Simulation summary

| formula | system | theory | remark | average change in gallium 2p binding energy from its perfect-crystal value for 2 atoms 3.1 Å from the defect center (initial-state approximation) [eV] | average change in gallium 2p binding energy from its perfect-crystal value for 2 atoms 3.2 Å from the defect center (initial-state approximation) [eV] | initial-state chemical shift of the gallium 2p binding energy, referenced to the perfect host, for the atom with the 3rd highest value among 3 distinct kinds located 3.3 Å from the centre of the defect [eV] | initial-state Ga 2p BE shift vs. pristine bulk (2-atom average, 3.3 Å from defect center, 2nd highest value of 3 site types there) [eV] | initial-state ΔEB(Ga 2p) w.r.t. perfect crystal (mean of 3 atoms at r = 3.3 Å from defect center, highest-valued of 3 site types at this r) [eV] | Ga 2p initial-state CLS (binding-energy scale, perfect-crystal reference) of one atom at a distance of 3.4 Å from the defect centre [eV] |
|---|---|---|---|---|---|---|---|---|---|
| α-gallium(III) nitride | (N_i + B_Ga) complex, charge +3 | DFT (r2SCAN) | such values missed their lab check, which had only other elements | 1.35 | 1.67 | 0.98 | 1.12 | 1.47 | 1.44 |